Computed values

r2SCAN+rVV10 run on AgAsF6 (R-3) finished: ΔHf = -2.10 eV per atom
GGA-PBEsol run on C15 Ni₂Hf (Fd3̄m, cubic), (311) facet, spin-unpolarized finished: electron work function = 4.31 eV
r²SCAN run on tetragonal GaPd₁₂Mn₃ (P4/mmm, tetragonal) (remark: the magnetic order is undecided) finished: maximum magnetic moment on an individual atom = 4.19 μ_B, magnetisation μ0M = 0.73 T, absolute spin polarisation at the Fermi level = 26 %, ferromagnetic stabilization energy relative to the lowest competing magnetic order = 4 meV per magnetic atom
r²SCAN run on tetragonal AlGaNiO₄ (P4₁22, tetragonal) finished: maximum magnetic moment on an individual atom = 1.63 μ_B, magnetisation μ0M = 0.00 T, ferromagnetic stabilization energy relative to the lowest competing magnetic order = -5 meV per magnetic atom
r2SCAN, against HSE06's band edges run on brookite (TiO₂), Y_Ti finished: donor level below the CBM = 3.40 eV, energy of the defect's acceptor level (E_VBM = 0) = 0.46 eV, deepest defect energy level (above the VBM or below the CBM, whichever is closer) = 0.46 eV
HSE run on rhombohedral Cu₃TlSe₃ (R3̄, rhombohedral) finished: theoretical VBM–CBM gap = 0.00 eV
GGA-PBEsol run on cubic ZnPt₆Sb (Fm3̄m, cubic), (110) facet finished: γ_surf = 1.79 J/m^2
r²SCAN run on tetragonal Ni₂SrSi₂N (I4/mmm, tetragonal), (101) facet, spin-unpolarized finished: γ_surf = 1.38 J/m^2
r²SCAN run on Ba16LaAg8Sc7O32 (I4/mmm), (001) surface (remark: perhaps lowered by a distortion) finished: γ_surf = 0.99 J/m^2
r²SCAN run on hexagonal GaAgTi₄C₂ (P6̄m2, hexagonal) (remark: the magnetic order is undecided) finished: maximum magnetic moment on an individual atom = 0.12 μ_B, magnetisation μ0M = 0.06 T, absolute spin polarisation at the Fermi level = 23 %
HSE run on Sr3Nb2O8 (R-3m) finished: theoretical Eg (direct) = 5.86 eV
r2SCAN+rVV10 run on orthorhombic SbAsSe₃ (Pnma, orthorhombic) finished: theoretical density = 5.58 g/cm³, energy relative to competing phases = 14 meV per atom, cohesive energy = 2.99 eV per atom
r2SCAN+rVV10 run on Ag8CoSn3Te4S8 (Fmm2) finished: mean atomic volume = 25.7 Å³/atom
r²SCAN run on hexagonal Bi₂CoTb₆ (P6̄2m, hexagonal), (0001) facet finished: γ_surf = 1.01 J/m^2
r2SCAN+rVV10 run on tetragonal Bi₂SnZn (I4̄2d, tetragonal), (103) facet finished: γ_surf = 0.58 J/m^2
the study of doping limits (r2SCAN, against HSE06's band edges) run on orthorhombic SnMgAsP (I2₁2₁2₁, orthorhombic) finished: n-type doping limit below the CBM = -0.071 eV, p-type pinning energy relative to the VBM = 0.54 eV